Simulation summary

low-density a-InGaZnO₄ (ρ = 5.24 g/cm³), In atom (bonded to 6 O at 2.11 to 2.28 Å), defect-free, quenched sample 8; HSE06 on r²SCAN geometries (remark: such values missed their lab check, which had only other elements; a learned potential made the glass); quadrupole coupling C_Q of ¹¹⁵In -156 MHz
amorphous In-Ga-Zn oxide (In:Ga:Zn = 5:1:3), In atom (bonded to 5 O at 2.06 to 2.30 Å), defect-free, quenched sample 1; r²SCAN with semicore states (remark: such values missed their lab check, which had only other elements; a learned potential made the glass); quadrupole coupling C_Q of ¹¹⁵In -255 MHz
amorphous In-Ga-Zn oxide (In:Ga:Zn = 10:1:1), In atom (bonded to 5 O; 3.37 Å from the defect) at an O vacancy (charge +2; the missing O was bonded to 4 In; nearest metals In at 2.3 Å, In at 2.4 Å, In at 2.4 Å, In at 2.8 Å and In at 3.4 Å); LAK on r²SCAN geometries (remark: such values missed their lab check, which had only other elements; a learned potential made the glass; the sign means little, as η is near 1); quadrupole coupling C_Q of ¹¹⁵In 150 MHz
amorphous InGaZnO_x (In/Ga/Zn molar ratio 5/1/6), In atom (bonded to 5 O; 3.52 Å from the defect) at interstitial H (charge +1; as a hydroxyl; nearest metals Zn at 2.2 Å, Zn at 2.5 Å, In at 2.6 Å, In at 2.7 Å and Ga at 2.9 Å); DFT (r2SCAN) (remark: such values missed their lab check, which had only other elements; a learned potential made the glass); quadrupole coupling C_Q of ¹¹⁵In 196 MHz; field-gradient asymmetry η 0.56
amorphous indium gallium oxide with an atomic In:Ga ratio of 1:1, In atom (bonded to 5 O; to 6 O without the defect; 3.89 Å from the defect) at an O vacancy (charge 0; the missing O was bonded to 4 In; nearest metals In at 1.7 Å, In at 2.1 Å, In at 2.5 Å, In at 2.6 Å and Ga at 3.8 Å); DFT (r2SCAN) (remark: such values missed their lab check, which had only other elements; a learned potential made the glass; includes a lasting rearrangement of the glass); quadrupole coupling C_Q of ¹¹⁵In 351 MHz; field-gradient asymmetry η 0.54
amorphous In2O3, In atom (bonded to 5 O; to 6 O without the defect; 3.22 Å from the defect) at interstitial H (charge -1; as a hydroxyl; nearest metals In at 2.7 Å, In at 2.9 Å, In at 2.9 Å, In at 3.0 Å and In at 3.2 Å); HSE06 on r²SCAN geometries (remark: such values missed their lab check, which had only other elements; a learned potential made the glass; the structure isn't a minimum in HSE06; it may ionize in a larger cell; metals trap two of the electrons, and in HSE06 such forms are almost never as stable as charge +1; includes a lasting rearrangement of the glass; the sign means little, as η is near 1); quadrupole coupling C_Q of ¹¹⁵In -223 MHz
amorphous InGaZnO_x (In/Ga/Zn molar ratio 4/2/3), In atom (bonded to 5 O; 3.22 Å from the defect) at an O vacancy (charge +2; the missing O was bonded to 3 In and 1 Ga; nearest metals In at 2.0 Å, In at 2.4 Å, In at 2.7 Å, Ga at 2.9 Å and In at 3.2 Å); LAK on r²SCAN geometries (remark: such values missed their lab check, which had only other elements; a learned potential made the glass); quadrupole coupling C_Q of ¹¹⁵In -209 MHz
amorphous indium zinc oxide with an atomic In:Zn ratio of 1:1, In atom (bonded to 6 O; 3.82 Å from the defect) at an O vacancy holding two H (charge 0; as two H on metals; the missing O was bonded to 4 In; nearest metals In at 2.1 Å, In at 2.2 Å, In at 2.2 Å, In at 2.3 Å and Zn at 3.5 Å); HSE06 on r²SCAN geometries (remark: such values missed their lab check, which had only other elements; a learned potential made the glass); quadrupole coupling C_Q of ¹¹⁵In 143 MHz
amorphous InGaZnO_x (In/Ga/Zn molar ratio 3/1/2), In atom (bonded to 6 O; to 5 O without the defect; 2.59 Å from the defect) at interstitial H (charge -1; as a hydroxyl; nearest metals In at 2.6 Å, In at 2.7 Å, In at 3.0 Å, In at 3.0 Å and In at 3.1 Å); DFT (r2SCAN) (remark: such values missed their lab check, which had only other elements; a learned potential made the glass; the structure isn't a minimum in HSE06; it may ionize in a larger cell; metals trap two of the electrons, and in HSE06 such forms are almost never as stable as charge +1; includes a lasting rearrangement of the glass); quadrupole coupling C_Q of ¹¹⁵In 164 MHz; field-gradient asymmetry η 0.65
amorphous InGaZnO_x (In/Ga/Zn molar ratio 3/1/1), In atom (bonded to 5 O; 2.80 Å from the defect) at interstitial H (charge -1; as H on metal; nearest metals In at 2.0 Å, In at 2.0 Å, In at 2.8 Å, In at 2.9 Å and In at 3.0 Å); DFT (r2SCAN) (remark: such values missed their lab check, which had only other elements; a learned potential made the glass; usually not the lowest form at this charge; includes a lasting rearrangement of the glass); quadrupole coupling C_Q of ¹¹⁵In 236 MHz; field-gradient asymmetry η 0.66
amorphous InGaZnO_x (In/Ga/Zn molar ratio 2/1/1), In atom (bonded to 6 O at 2.13 to 2.34 Å), defect-free, quenched sample 3; HSE06 on r²SCAN geometries (remark: such values missed their lab check, which had only other elements; a learned potential made the glass); quadrupole coupling C_Q of ¹¹⁵In 209 MHz
amorphous In-Ga-Zn oxide (In:Ga:Zn = 2:1:2), In atom (bonded to 5 O; 3.92 Å from the defect) at an O vacancy holding one H (charge -1; as H on metal; the missing O was bonded to 3 In; nearest metals In at 2.1 Å, In at 2.1 Å, In at 2.2 Å, Ga at 3.3 Å and In at 3.3 Å); DFT (r2SCAN) (remark: such values missed their lab check, which had only other elements; a learned potential made the glass; metals trap two of the electrons, and in HSE06 such forms are almost never as stable as charge +1); quadrupole coupling C_Q of ¹¹⁵In 346 MHz; field-gradient asymmetry η 0.55